[HSE06 hybrid DFT] cubic cadmium sulfide [No. 216], As interstitial (remark: the guest may have taken a host atom's site): closest arsenic–sulfur distance, charge state +3 = 2.28 angstrom, closest arsenic–sulfur distance, charge state -1 = 2.23 angstrom